Ti-Co compound Ti$_{3}$Co$_{4}$ [I4/mmm] | SevenNet-l3i5 (machine-learned potential) (remark: doubtful: it relaxed to a cell whose proportions differ from the given one's by over 8%; without LO-TO splitting) | ω$_{max}$(Γ): 275 1/cm
SrMg$_{5}$Sn$_{2}$O (strontium magnesium tin oxide) [Cm] | rMS-RPBEl | atomic volume: 22.3 Å^3/atom
Ta-Fe-Al compound Ta$_{2}$Fe$_{3}$Al [P4/mmm] | PET-OMat-S (machine-learned potential) | bulk modulus: 199 GPa
TaV$_{2}$MoO$_{6}$ (tantalum vanadium molybdenum oxide) [R3], +1.6% biaxial strain in the (0001) plane | HSE06 (remark: doubtful: the cells may differ in a second way, such as a distortion that only some of them made, so their differences needn't come from the stated change) | magnetic moment per atom: 0.30 μ_B/atom
CsCdCoH6 [P312], at 12 GPa | AM05 | CBM effective mass: 0.82 m0
Ta-Mn compound Ta$_{5}$Mn [Cmmm], -3% biaxial strain in the (001) plane | optB88-vdW | DOS within ~0.2 eV of E$_{F}$: 0.984 states/eV per atom
CdPb$_{2}$ZnO$_{4}$ (cadmium lead zinc oxide) [Imm2], at 5 GPa | HSEsol | theoretical band gap: 2.04 eV
Mn-W-Sn compound Mn$_{2}$W$_{3}$Sn [Cmmm] | PET-OMat-S (machine-learned potential) (remark: without LO-TO splitting) | ω$_{max}$(Γ): 232 1/cm